First-principles data

YNi in Pm-3m, (211) surface, spin-paired calculation by DFT (PBE) -> work function 3.05 eV
Ba2ZnPN in C2/m by r²SCAN+rVV10 -> total magnetic moment per atom 0.00 μB/atom
clinoenstatite (MgSiO3) in P21/c by r2SCAN meta-GGA -> crystallographic density D_x 3.21 g/cm³, E_hull (compound itself excluded from the hull) -7 meV per atom, cohesive energy E_c 6.05 eV/atom [observed: density 3.192 g/cm³ (monoclinic, 298 K)]
CsIrPb4 in P4/nbm by DFT (PBE) -> average volume per atom 35.7 Å³ per atom